Formula, System, Method, Remark, Result
bare (10-10) surface of wurtzite ZnO, "reaction N2H4 → NHNH2* + H* (dissociative adsorption), 1.34 nm² cell", r2SCAN+rVV10, -, "ZPE shift of the forward reaction barrier, from the adsorbed state -0.14 eV; zero-point correction to E_TS, with the separated reactants as the zero of energy -0.04 eV; change in the pre-reaction adsorption energy on including ZPE 0.09 eV; zero-point vibrational energy (ZPVE) correction to the reaction energy of the product relative to the separated reactants 0.06 eV"
H-covered Si(111), "reaction CH3(g) + H* → CH4(g) (abstraction by a radical) at a surface Si atom, 1.15 nm² cell", r2SCAN+rVV10, -, "ZPE shift of the forward reaction barrier, from the adsorbed state 0.00 eV; zero-point correction to E_TS, with the separated reactants as the zero of energy 0.03 eV; change in the pre-reaction adsorption energy on including ZPE 0.03 eV; zero-point energy correction to the reaction energy from the separated reactants to the separated products 0.19 eV"
(2×1)-reconstructed Ge(100) carrying one I on every dimer atom, "etch step (*Ge)2(*GeI)GeI + Br(g) → (*Ge)2GeIBr + *GeI• (Br• breaking the Ge-Ge dimer bond), 1.28 nm² cell", r2SCAN+rVV10, its electronic state is in doubt; the etchant has already bound at the start; the saddle may be that of another motion, zero-point correction to the activation barrier (from an intermediate) 0.00 eV
otherwise H-covered GaN(0001)-(2×2) N-adatom surface, "reaction OH* + H* → H2O(g) (recombinative desorption) at an adatom and the nearest rest atom (N-H and Ga-OH), 1.05 nm² cell", r2SCAN+rVV10, the saddle may be that of another motion, zero-point correction to the activation barrier 0.01 eV
α-cristobalite SiO₂(101) surface with 4.9 NH₂ groups per nm², "etch step (*O)2Si(OH)2 + H2O(g) → (*O)Si(OH)3 + *OH (H2O breaking the Si-O back bond; once the site has reacted with 1 H2O), 1.63 nm² cell", r2SCAN+rVV10, "the surface is metastable, as it has a lower form", zero-point energy term ΔZPE in the reaction barrier from the adsorbed state -0.06 eV; ZPE correction to E_TS (referenced to the separated reactants) 0.05 eV; ZPE(adsorbed reactant state) − ZPE(separated reactants) 0.11 eV; change in zero-point energy from the separated reactants to the product 0.10 eV
clean AlSb(110) surface, "reaction PH3(g) → PH2* + H* (dissociative adsorption; PH2 goes to the Al atom and H to the Sb atom) at two bonded surface atoms (bare Al and bare Sb), 1.61 nm² cell", r2SCAN+rVV10, -, "ZPE shift of the forward reaction barrier, from the adsorbed state -0.12 eV; zero-point correction to E_TS, with the separated reactants as the zero of energy -0.04 eV; change in the pre-reaction adsorption energy on including ZPE 0.08 eV; zero-point vibrational energy (ZPVE) correction to the reaction energy of the product relative to the separated reactants -0.01 eV"
H-covered AlN(0001), "reaction InCH3(g) + H* → InH(CH3)* (insertion in a surface bond) at a surface Al atom, H on three top atoms in four, 1.00 nm² cell", r2SCAN+rVV10, -, "ZPE shift of the forward reaction barrier, from the adsorbed state -0.04 eV; zero-point correction to E_TS, with the separated reactants as the zero of energy 0.05 eV; change in the pre-reaction adsorption energy on including ZPE 0.08 eV"
pristine Co(0001) surface, "reaction Pt(MeCp)Me3 → Pt(MeCp)Me2* + Me* (dissociative adsorption), 0.84 nm² cell", r2SCAN+rVV10, -, "ZPE shift of the forward reaction barrier, from the adsorbed state -0.08 eV; zero-point correction to E_TS, with the separated reactants as the zero of energy -0.11 eV; change in the pre-reaction adsorption energy on including ZPE -0.02 eV; zero-point vibrational energy (ZPVE) correction to the reaction energy of the product relative to the separated reactants -0.08 eV"
β-Si₃N₄(0001) with NH₂ and NH coverages of 6.0 and 6.0 nm⁻², "etch step (*N)2(*NH)Zr(NH2) + HF(g) + H2O(g) → (*N)2(*NH)ZrF + H2O(g) + NH3(g) (HF replacing NH2, with H2O as the proton's relay; Zr in place of the reacting Si atom; the site also has a dative bond to *NH), 1.50 nm² cell", r2SCAN+rVV10, the saddle covers only a later part of the step; the saddle may be that of another motion, zero-point correction to the activation barrier (from an intermediate) -0.06 eV; ZPE correction to E_TS (referenced to the separated reactants) 0.21 eV
clean (100) surface of nickel, "etch step SF6(g) → 2 F (each on 2 Ni) + SF4 (on 2 Ni), where the SF4 is held only through its F, with no bond from its S to the surface (SF6 breaking its S-F bond), 0.96 nm² cell", r2SCAN+rVV10, -, "difference in zero-point energy between the transition state and the adsorbed state (TS minus adsorbed) -0.13 eV; ZPE(TS) − ZPE(separated reactants) -0.13 eV; ZPE contribution to the adsorption energy of the unreacted adsorbed state 0 eV; zero-point vibrational energy correction to the reaction energy, separated reactants to product -0.16 eV"
clean InN(11-20), "reaction C3H8(g) → CH(CH3)2* + H* (dissociative adsorption; CH(CH3)2 goes to the In atom and H to the N atom) at two bonded surface atoms (bare In and bare N), 1.40 nm² cell", r2SCAN+rVV10, the saddle covers only part of the step, "ZPE shift of the forward reaction barrier, from the adsorbed state -0.16 eV; zero-point correction to E_TS, with the separated reactants as the zero of energy -0.14 eV"
"4H-SiC(0001), with one OH on each top Si atom", "reaction O-H* + Ti(NMe2)4 → O-Ti(NMe2)3* + HNMe2 (first ligand exchange), 0.98 nm² cell", r2SCAN+rVV10, on the hexagonally stacked one of this polytype's two terraces, "ZPE shift of the forward reaction barrier, from the adsorbed state -0.09 eV; zero-point correction to E_TS, with the separated reactants as the zero of energy -0.08 eV; change in the pre-reaction adsorption energy on including ZPE 0.01 eV; zero-point energy correction to the reaction energy from the separated reactants to the separated products 0.00 eV"